## Si dangling bond (backed by three Si) with Al in place of the Si near the interface of SiO2 on Si0.75Ge0.25(001) strained to Si, located in Si0.75Ge0.25, interface 2 at a distance of 0.8 Å
r2SCAN meta-GGA results
remark: one site in one model; one charge is only metastable; the same calculation in HSE06 missed its lab check
0/-1 CTL relative to the Si0.75Ge0.25 VBM: 0.79 eV